Crystal; Space group; System; Theory; Remark; Bond distance r_Li–O (bond with the largest elongation, ε_biaxial = 12.8%) [angstrom]; Bond distance r_Li–O (bond with the largest elongation, ε_biaxial = 13%) [angstrom]; Bond distance r_Li–O (bond with the largest elongation, ε_biaxial = 13.2%) [angstrom]; Bond distance r_Li–O (bond with the largest elongation, ε_biaxial = 13.5%) [angstrom]; Bond distance r_Li–O (bond with the largest elongation, ε_biaxial = 13.8%) [angstrom]; Bond distance r_Li–O (bond with the largest elongation, ε_biaxial = 14%) [angstrom]
rhombohedral lithium tantalate (LiTaO3); R3c; LiNbO3-type structure, in biaxial tension in (0001), equal strains in the plane, free along its normal; r²SCAN; "the structure may change to another form before the highest stress; past the first instability in r2SCAN"; 2.989; 3.027; 3.069; 3.037; 3.000; 3.040